When BaNiGa<sub>4</sub> (Pmma, orthorhombic) is calculated with r²SCAN, the barium 5d density of states at the Fermi energy per eV per barium atom is 0.29, the nickel 3d density of states at the Fermi energy per eV per nickel atom is 0.35, the gallium 4s density of states at the Fermi energy per eV per gallium atom is 0.068 and the gallium 4p density of states at the Fermi energy per eV per gallium atom is 0.23.
When Pd2SmGe (Pnma, no. 62) is calculated with r²SCAN, the samarium 5d density of states at the Fermi energy per eV per samarium atom is 0.51, the palladium 4d density of states at the Fermi energy per eV per palladium atom is 0.18, the germanium 4s density of states at the Fermi energy per eV per germanium atom is 0.018 and the germanium 4p density of states at the Fermi energy per eV per germanium atom is 0.40.
We ran r²SCAN on Y<sub>2</sub>Pt<sub>4</sub>AlSn<sub>3</sub> (P-4m2, tetragonal) and found that its yttrium 4d density of states at the Fermi energy per eV per yttrium atom is 0.79, its platinum 5d density of states at the Fermi energy per eV per platinum atom is 0.34, its aluminum 3p density of states at the Fermi energy per eV per aluminum atom is 0.35, its tin 5s density of states at the Fermi energy per eV per tin atom is 0.032 and its tin 5p density of states at the Fermi energy per eV per tin atom is 0.37.
When Nb<sub>2</sub>Mo<sub>8</sub>Mn (C2/m, monoclinic) is calculated with r²SCAN, the niobium 4d density of states at the Fermi energy per eV per niobium atom is 0.48, the molybdenum 4d density of states at the Fermi energy per eV per molybdenum atom is 0.56 and the manganese 3d density of states at the Fermi energy per eV per manganese atom is 0.75.
When Ba<sub>5</sub>Ag<sub>2</sub> (C2/c, monoclinic) is calculated with r²SCAN, the barium 5d density of states at the Fermi energy per eV per barium atom is 1.11 and the silver 4d density of states at the Fermi energy per eV per silver atom is 0.022.
When ScFeRu2C (P4/mmm) is calculated with r²SCAN, the scandium 3d density of states at the Fermi energy per eV per scandium atom is 0.088, the iron 3d density of states at the Fermi energy per eV per iron atom is 0.64, the ruthenium 4d density of states at the Fermi energy per eV per ruthenium atom is 0.51 and the carbon 2p density of states at the Fermi energy per eV per carbon atom is 0.065.
When Ta2Pd (Fmmm) is calculated with r²SCAN, the tantalum 5d density of states at the Fermi energy per eV per tantalum atom is 0.82 and the palladium 4d density of states at the Fermi energy per eV per palladium atom is 0.24.
We ran r²SCAN on Ca<sub>10</sub>Sn<sub>6</sub>F (I-42m, tetragonal) and found that its calcium 3d density of states at the Fermi energy per eV per calcium atom is 0.46, its tin 5s density of states at the Fermi energy per eV per tin atom is 0.004, its tin 5p density of states at the Fermi energy per eV per tin atom is 1.08 and its fluorine 2p density of states at the Fermi energy per eV per fluorine atom is 0.011.
We ran r²SCAN on BaAg<sub>7</sub>F<sub>12</sub> (Im-3, cubic) and found that its silver 4d density of states at the Fermi energy per eV per silver atom is 0.86, its barium 5d density of states at the Fermi energy per eV per barium atom is 0.013 and its fluorine 2p density of states at the Fermi energy per eV per fluorine atom is 0.25.
When Mg<sub>2</sub>CoPt<sub>9</sub> (P4/mmm, tetragonal) is calculated with r²SCAN, the cobalt 3d density of states at the Fermi energy per eV per cobalt atom is 0.60 and the platinum 5d density of states at the Fermi energy per eV per platinum atom is 0.83.
When La<sub>6</sub>Sn<sub>2</sub>CN (Fm-3m, cubic) is calculated with r²SCAN, the lanthanum 5d density of states at the Fermi energy per eV per lanthanum atom is 0.72, the lanthanum 4f density of states at the Fermi energy per eV per lanthanum atom is 0.093, the tin 5s density of states at the Fermi energy per eV per tin atom is 0.009, the tin 5p density of states at the Fermi energy per eV per tin atom is 0.17, the carbon 2p density of states at the Fermi energy per eV per carbon atom is 0.082 and the nitrogen 2p density of states at the Fermi energy per eV per nitrogen atom is 0.070.
When Pd<sub>2</sub>AuGa (P4/mmm, tetragonal) is calculated with r²SCAN, the palladium 4d density of states at the Fermi energy per eV per palladium atom is 0.076, the gold 5d density of states at the Fermi energy per eV per gold atom is 0.026, the gallium 4s density of states at the Fermi energy per eV per gallium atom is 0.095 and the gallium 4p density of states at the Fermi energy per eV per gallium atom is 0.15.
When Y<sub>2</sub>Ir<sub>2</sub>Ag (Immm, orthorhombic) is calculated with r²SCAN, the yttrium 4d density of states at the Fermi energy per eV per yttrium atom is 0.37, the iridium 5d density of states at the Fermi energy per eV per iridium atom is 0.49 and the silver 4d density of states at the Fermi energy per eV per silver atom is 0.10.
When Zr<sub>6</sub>RuZn<sub>5</sub> (Cmmm, orthorhombic) is calculated with r²SCAN, the zirconium 4d density of states at the Fermi energy per eV per zirconium atom is 0.33, the ruthenium 4d density of states at the Fermi energy per eV per ruthenium atom is 0.23 and the zinc 3d density of states at the Fermi energy per eV per zinc atom is 0.004.
When Y<sub>2</sub>Rh<sub>3</sub>Ga<sub>9</sub> (Cmcm, orthorhombic) is calculated with r²SCAN, the yttrium 4d density of states at the Fermi energy per eV per yttrium atom is 0.47, the rhodium 4d density of states at the Fermi energy per eV per rhodium atom is 0.31, the gallium 4s density of states at the Fermi energy per eV per gallium atom is 0.025 and the gallium 4p density of states at the Fermi energy per eV per gallium atom is 0.17.
We ran r²SCAN on MnPt<sub>4</sub> (I4/m, tetragonal) and found that its manganese 3d density of states at the Fermi energy per eV per manganese atom is 0.23 and its platinum 5d density of states at the Fermi energy per eV per platinum atom is 1.20.
When Ca<sub>6</sub>Pd<sub>2</sub>Ga (Immm, orthorhombic) is calculated with r²SCAN, the calcium 3d density of states at the Fermi energy per eV per calcium atom is 0.45, the palladium 4d density of states at the Fermi energy per eV per palladium atom is 0.093, the gallium 4s density of states at the Fermi energy per eV per gallium atom is 0.025 and the gallium 4p density of states at the Fermi energy per eV per gallium atom is 0.78.
We ran r²SCAN on Zr<sub>3</sub>Ni<sub>8</sub>Zn (R3m, rhombohedral) and found that its zirconium 4d density of states at the Fermi energy per eV per zirconium atom is 0.51, its nickel 3d density of states at the Fermi energy per eV per nickel atom is 0.58 and its zinc 3d density of states at the Fermi energy per eV per zinc atom is 0.007.
We ran r2SCAN+U on Sr<sub>4</sub>CuFe<sub>3</sub>O<sub>12</sub> (Im-3m, cubic) and found that its strontium 4d density of states at the Fermi energy per eV per strontium atom is 0.018, its copper 3d density of states at the Fermi energy per eV per copper atom is 0.31, its iron 3d density of states at the Fermi energy per eV per iron atom is 0.10 and its oxygen 2p density of states at the Fermi energy per eV per oxygen atom is 0.48.
When Y2ZrZn3 (P-3m1) is calculated with r²SCAN, the yttrium 4d density of states at the Fermi energy per eV per yttrium atom is 0.78, the zirconium 4d density of states at the Fermi energy per eV per zirconium atom is 0.74 and the zinc 3d density of states at the Fermi energy per eV per zinc atom is 0.011.
We ran r²SCAN on ScFeP (P21/m) and found that its scandium 3d density of states at the Fermi energy per eV per scandium atom is 0.28, its iron 3d density of states at the Fermi energy per eV per iron atom is 0.52 and its phosphorus 3p density of states at the Fermi energy per eV per phosphorus atom is 0.056.
When YZrPd<sub>6</sub> (P4/mmm, tetragonal) is calculated with r²SCAN, the yttrium 4d density of states at the Fermi energy per eV per yttrium atom is 0.22, the zirconium 4d density of states at the Fermi energy per eV per zirconium atom is 0.37 and the palladium 4d density of states at the Fermi energy per eV per palladium atom is 0.037.
We ran r²SCAN on Zr<sub>2</sub>Ir (I4/mcm, tetragonal) and found that its zirconium 4d density of states at the Fermi energy per eV per zirconium atom is 1.08 and its iridium 5d density of states at the Fermi energy per eV per iridium atom is 0.38.
We ran r²SCAN on Ti<sub>3</sub>TaRu<sub>2</sub> (P4/mmm, tetragonal) and found that its titanium 3d density of states at the Fermi energy per eV per titanium atom is 0.71, its tantalum 5d density of states at the Fermi energy per eV per tantalum atom is 0.79 and its ruthenium 4d density of states at the Fermi energy per eV per ruthenium atom is 0.17.